Simulation summary

[DFT-PBEsol] CuPt-ordered InAs0.5Sb0.5 (11-20), 6.7 Å film: surface energy = 0.5 J/m2